| crystal | space group | case | method | remark | result |
|---|---|---|---|---|---|
| monoclinic Ni3Ru4Rh | P2/m | - | LDA | - | theoretical band gap 0.00 eV |
| SrBa2As2 | P-3m1 | - | r2SCAN+D3(BJ) | - | theoretical minimum direct band gap 0.995 eV |
| triclinic RuMo2Te4 | P-1 | - | r²SCAN | doubtful: the gap is so narrow that the bands may be inverted | harmonic mean of the directional hole effective masses 0.319 m₀ |
| tetragonal Ni3Pd2PtMn4 | P4mm | - | PBEsol | - | magnetic moment 1.71 μ_B/atom |
| HfSnS2Te2 | Imma | -1.2% biaxial strain in the (001) plane | r²SCAN | - | first-shell Te bond distance (max.) 2.928 Å; out-of-plane strain ε⊥ for the (001) orientation 1.245 % |
| rhombohedral GaIn6As6Sb | R3m | - | PBEsol | - | V/N 28.4 A^3/atom |
| orthorhombic PdAg2O2 | Immm | ε_biax = +1% in the (010) plane | LDA | without LO-TO splitting | top zone-centre optical mode 489 cm^-1 |
| CrAl3 | I4/mmm | +2% uniaxial strain along [001] | LDA | not the ground state | V/N 13.9 A^3/atom |